| Formula | Space group | System | Method | Remark | E$_{f}$ [eV] |
|---|---|---|---|---|---|
| Hf$_{3}$TaN$_{4}$ | Pmm2, no. 25 | $\mathrm{V_{Ta}}$[0] defect, 32-atom cell, chemical potentials of the pure elements | r²SCAN+D3(BJ) | - | 2.23 |
| CoCuIn2 | P4/mmm | neutral Co vacancy, 32-atom cell, from the pure elements | PBEsol | - | -0.53 |
| Sr$_{2}$NbO$_{4}$ | I4/mmm, no. 139 | $\mathrm{V_{O}}$[0] defect (next to 1 Nb), 35-atom cell, chemical potentials of the pure elements | r²SCAN+D3(BJ) | - | 6.17 |
| CaMo2O4 | Cmcm | neutral Mo vacancy, 42-atom cell, from the pure elements | PBEsol | - | -1.29 |
| ordered SnS$_{1.5}$Te$_{0.5}$ | - | $\mathrm{V_{Sn}}$[0] defect (next to 5 S and 1 Te) in a sheet, 36-atom cell, chemical potentials of the pure elements | PBEsol | - | 1.96 |
| Zr$_{3}$PdNiCuAl$_{3}$ | P$\bar{6}$, no. 174 | $\mathrm{Pd_{Al}}$[0] defect, 27-atom cell, chemical potentials of the pure elements | PBEsol | - | 0.33 |
| In$_{2}$Ga$_{3}$As$_{4}$Sb | I$\bar{4}$m2, no. 119 | $\mathrm{As_{In}}$[0] defect, 30-atom cell, chemical potentials of the pure elements | LDA | doubtful: it includes the strain energy of another functional's geometry | 1.37 |
| Pd$_{2}$AuBi$_{4}$ | R$\bar{3}$m, no. 166 | $\mathrm{V_{Pd}}$[0] defect, 28-atom cell, chemical potentials of the pure elements | PBEsol | - | 1.05 |